| Formula | Symmetry | Case | Theory | Density of states within about 0.2 eV of the Fermi level [states/eV per atom] |
|---|---|---|---|---|
| Pt2AgGa2 | P4/mbm | (101) surface, 10.5 Å film | r2SCAN | 0.327 |